Simulation summary

RuSi4P4 (101) (#1), top layer Si, then P, from the bulk band edges | DFT-r2SCAN | ionization energy 5.42 eV
Cu2O3H3Cl (121) (#11), top layer 3 O, then H3Cl, from the bulk band edges | r2SCAN+rVV10 | ionization energy 5.86 eV
barium titanium oxide Ba3Ti4O9 (#5), (100) surface, top layer O, then BaO, from the bulk band edges | r2SCAN+U | ionization energy 2.01 eV
sodium aluminum fluoride Na5Al3F14 (#128), (100) surface, top layer a half-occupied layer of F, then 2 Na, from the bulk band edges | DFT-HSE06 | ionization energy 8.92 eV
intermetallic K2AuBi (110) (#63), top layer K, then Bi, from the bulk band edges | DFT-HSE06 | ionization energy 3.03 eV
AlBaSiH (11-20) (#156), top layer AlBaSiH, then AlBaSiH, from the bulk band edges | DFT-r2SCAN | ionization energy 3.86 eV
lithium manganese iron fluoride LiMnFeF6 (#150), (10-10) surface, top layer a half-occupied layer of F, then a half-occupied layer of F and F, from the bulk band edges | DFT-HSE06 | ionization energy 8.29 eV
NdK2P2S7 (001) (#14), top layer S, then S and K, from the bulk band edges | DFT-HSE06 (remark: 4f levels left out) | ionization energy 6.69 eV
Sb4Se3S3 (10-1) (#11), top layer Se, then Se, from the bulk band edges | r2SCAN+rVV10 | ionization energy 5.83 eV
Ga2Al4O9 (P-3c1), (0001) surface, ending in Ga over 3 O, from the bulk band edges | DFT-HSE06 | ionization energy 7.35 eV
potassium thallium oxide KTlO (#12), (001) surface, top layer Tl, then O, from the bulk band edges | DFT-HSE06 | ionization energy 4.36 eV
Rb2TeSe2 (010) (#36), top layer Rb, then Rb and 2 Se, from the bulk band edges | DFT-HSE06 | ionization energy 3.52 eV